DFT-HSE06 run on Er₅(BO₃)₂F₉ [No. 15] (remark: 4f levels left out) finished: calculated band gap = 8.08 eV
DFT-HSE06 run on FeTeS [No. 31] finished: calculated band gap = 1.30 eV